La6PtSe3S2 (C2/m, no. 12)
functional: r2SCAN+rVV10
width of hyperbolic range: 0.00 eV
mean interband ε2 from 800 to 2500 nm: 23

Mg6HgPb2 (P-62m, no. 189)
functional: DFT (r2SCAN)
width of hyperbolic range: 0.45 eV
mean interband ε2 from 800 to 2500 nm: 25

Y8ZnSe4S3 (R-3m, no. 166)
functional: DFT (r2SCAN)
width of hyperbolic range: 0.00 eV
mean interband ε2 from 800 to 2500 nm: 25

YAg2Al2 (P4/nmm)
functional: DFT (r2SCAN)
width of hyperbolic range: 0.00 eV
mean interband ε2 from 800 to 2500 nm: 28

YPd2GaSi (P4/nmm)
functional: DFT (r2SCAN)
width of hyperbolic range: 0.00 eV
mean interband ε2 from 800 to 2500 nm: 34

Ag6Ga8Sn (R-3, no. 148)
functional: DFT (r2SCAN)
width of hyperbolic range: 0.00 eV
mean interband ε2 from 800 to 2500 nm: 85

Ti2CuAl3 (R-3m, no. 166)
functional: DFT (r2SCAN)
width of hyperbolic range: 0.00 eV
mean interband ε2 from 800 to 2500 nm: 36

Ba2Zn5Si (Cmcm, no. 63)
functional: DFT (r2SCAN)
width of hyperbolic range: 0.00 eV
mean interband ε2 from 800 to 2500 nm: 38